When CF3COOH on clean NiSi(010) (Pnma setting, b the shortest axis) (coverage 0.89 per nm², intact) is calculated with vdW-DF2 (remark: the thin slab distorts; the surface is metastable, as it has a lower form; at best metastable, as a reacted form is lower in r2SCAN+rVV10), the shortest bond from adsorbate O to surface Si is 1.72 Å.